RPBE-D3//r2SCAN+rVV10 gives CH4 adsorbed on Si(100)-(2×1), with one Cl on each dimer atom (coverage 0.85 per nm², intact) (remark: not checked against measurements) an adsorption energy, negative when adsorption is favourable of -0.11 eV.
r2SCAN+rVV10 gives Hf(OMe)4 adsorbed on amorphous Al2O3 with 7.2 OH per nm² (molecular adsorbate, areal density 0.90 nm⁻²) (remark: not checked against measurements; partly dissociated, with a bond stretched by over 18%; one small patch, and a learned potential made the glass; counts from the monomer, though the vapour can be largely dimers; the surface is metastable, as it has a lower form; a bond of the surface opens) an adsorption energy, negative when adsorption is favourable of -2.99 eV.
r2SCAN+rVV10 gives CHF3 on α-quartz SiO2(0001) with 9.7 geminal silanols per nm² (molecular adsorbate, areal density 0.70 nm⁻²) (remark: this method missed its lab check) an adsorption energy, negative when adsorption is favourable of -0.28 eV.
RPBE-D3//r2SCAN+rVV10 gives acetylacetone (enol) adsorbed on hydroxylated monoclinic HfO2(-111), with 2.3 terminal OH, 2.3 bridging OH and 2.3 H2O per nm² (molecular adsorbate, areal density 0.76 nm⁻²) (remark: not checked against measurements; at best metastable, as a reacted form is lower in r2SCAN+rVV10) an adsorption energy, negative when adsorption is favourable of -0.90 eV.